Ir atom inserted into amorphous Al₂O₃, in charge state 0, mean value across supercells; DD-PBE0 on r2SCAN geometries (remark: not checked against measurements; a learned potential made the glass; a lower path may be missing); energy barrier to migrate 10 Å from the most stable site: 2.86 eV
added Ru atom in a-SiN:H (H content 20 at.%), in charge state 0, mean value across supercells; PBEsol on r2SCAN geometries (remark: not checked against measurements; the glass is a bond-switching model; a lower path may be missing; an electronic state is unsure); energy barrier to migrate 10 Å from the most stable site: 3.32 eV
Sb atom inserted into amorphous Si₂N₂O, in charge state 0, mean value across supercells; HSE06 on r2SCAN geometries (remark: not checked against measurements; a learned potential made the glass; the guest binds to a flaw of the glass in some cells); energy barrier to migrate 10 Å from the most stable site: 3.77 eV
an extra K atom in organosilicate glass (SiCOH) with one methyl group to each Si, charge +1, mean over cells; DFT-r2SCAN (remark: not checked against measurements; the glass is a bond-switching model); energy barrier to migrate 10 Å from the most stable site: 0.57 eV
extra Mo atom in amorphous fluorosilicate glass (SiOF) with 7% F, in charge state 0, mean value across supercells; r2SCAN+rVV10 on r2SCAN geometries (remark: not checked against measurements; the glass is a bond-switching model; a saddle is unconfirmed); energy barrier to migrate 10 Å from the most stable site: 2.34 eV
an extra Na atom in amorphous SiOₓ with x = 1.75, charge +1, mean over cells; r2SCAN+rVV10 on r2SCAN geometries (remark: not checked against measurements; the glass is a bond-switching model); energy barrier to migrate 10 Å from the most stable site: 0.65 eV
Li atom inserted into amorphous AlN, in charge state +1, mean value across supercells; PBEsol on r2SCAN geometries (remark: not checked against measurements; a learned potential made the glass); energy barrier to migrate 10 Å from the most stable site: 1.91 eV
Na atom inserted into amorphous La₂Si₂O₇, in charge state +1, mean value across supercells; DFT-r2SCAN (remark: not checked against measurements; a learned potential made the glass); energy barrier to migrate 10 Å from the most stable site: 1.89 eV
extra La atom in organosilicate glass (SiCOH) with CH₂ as a quarter of its bridges, in charge state +1, mean value across supercells; DFT-r2SCAN (remark: not checked against measurements; the glass is a bond-switching model; a lower path may be missing; a saddle is unconfirmed); energy barrier to migrate 10 Å from the most stable site: 2.72 eV
an extra Cd atom in amorphous Al2O3, charge +2, mean over cells; r2SCAN+rVV10 on r2SCAN geometries (remark: not checked against measurements; a learned potential made the glass; a lower path may be missing); energy barrier to migrate 10 Å from the most stable site: 3.45 eV
an extra Cu atom in amorphous TiO2, charge +1, mean over cells; r2SCAN+rVV10 on r2SCAN geometries (remark: not checked against measurements; a learned potential made the glass); energy barrier to migrate 10 Å from the most stable site: 1.14 eV
added aluminum atom in amorphous SiO₂ of low density, in charge state 0, mean value across supercells; HSE06 on r2SCAN geometries (remark: not checked against measurements; the glass is a bond-switching model); energy barrier to migrate 10 Å from the most stable site: 2.31 eV
one excess Cu atom in hydrogenated a-SiCN at 39 at.% H, in charge state 0, mean value across supercells; DD-PBE0 on r2SCAN geometries (remark: not checked against measurements; the glass is a bond-switching model); energy barrier to migrate 10 Å from the most stable site: 1.37 eV
an extra Mg atom in amorphous AlN, charge +2, mean over cells; PBEsol on r2SCAN geometries (remark: not checked against measurements; a learned potential made the glass); energy barrier to migrate 10 Å from the most stable site: 2.64 eV
Cu atom inserted into amorphous Al₃O₃N, in charge state +1, mean value across supercells; DD-PBE0 on r2SCAN geometries (remark: not checked against measurements; a learned potential made the glass); energy barrier to migrate 10 Å from the most stable site: 2.39 eV
added K atom in a-SiOCN (11% H), in charge state +1, mean value across supercells; r2SCAN+rVV10 on r2SCAN geometries (remark: not checked against measurements; the glass is a bond-switching model); energy barrier to migrate 10 Å from the most stable site: 1.13 eV
an extra Mo atom in amorphous SiBCN with 8% H, charge +1, mean over cells; DFT-r2SCAN (remark: not checked against measurements; the glass is a bond-switching model; an electronic state is unsure; the guest binds to a flaw of the glass in some cells; may be too low, as a lower state was found; a lower path may be missing); energy barrier to migrate 10 Å from the most stable site: 3.98 eV
an extra Zn atom in hydrogenated amorphous silicon nitride (SiN:H) with 20% H, charge 0, mean over cells; DD-PBE0 on r2SCAN geometries (remark: not checked against measurements; the glass is a bond-switching model; a lower path may be missing; the guest binds to a flaw of the glass in some cells); energy barrier to migrate 10 Å from the most stable site: 2.44 eV
an extra Cu atom in amorphous HfO2, charge 0, mean over cells; HSE06 on r2SCAN geometries (remark: not checked against measurements; a learned potential made the glass; charge or spin leaves the guest in some cells; a lower path may be missing; a saddle is unconfirmed; an electronic state is unsure); energy barrier to migrate 10 Å from the most stable site: 1.98 eV
interstitial Ru in phosphosilicate glass, one P to every eight Si, in charge state +1, mean value across supercells; PBEsol on r2SCAN geometries (remark: not checked against measurements; the glass is a bond-switching model); energy barrier to migrate 10 Å from the most stable site: 0.97 eV
extra Cu atom in organosilicate glass (SiCOH) with CH₂ as a quarter of its bridges, in charge state 0, mean value across supercells; HSE06 on r2SCAN geometries (remark: not checked against measurements; the glass is a bond-switching model; a saddle is unconfirmed); energy barrier to migrate 10 Å from the most stable site: 0.88 eV
extra rhodium atom in organosilicate glass (SiCOH) in which every Si bears one methyl group, in charge state 0, mean value across supercells; PBEsol on r2SCAN geometries (remark: not checked against measurements; the glass is a bond-switching model); energy barrier to migrate 10 Å from the most stable site: 1.28 eV
Li atom inserted into amorphous Ga₂O₃, in charge state +1, mean value across supercells; PBEsol on r2SCAN geometries (remark: not checked against measurements; a learned potential made the glass); energy barrier to migrate 10 Å from the most stable site: 1.72 eV
Sc atom inserted into amorphous SiO₂, in charge state +1, mean value across supercells; DD-PBE0 on r2SCAN geometries (remark: the same calculation in r2SCAN missed its lab check; a learned potential made the glass; an electronic state is unsure; a lower path may be missing); energy barrier to migrate 10 Å from the most stable site: 3.40 eV